DFT results

## monoclinic C7H10F6O4 (C2/c)
r2SCAN+rVV10 shifted to the HSE06 gap results
refractive index n (λ → ∞): 1.47
electronic contribution to the dielectric constant: 2.17
refractive index at 589 nm: 1.48
static electronic birefringence: 0.016
double refraction for 589 nm light: 0.017
Abbe value: 97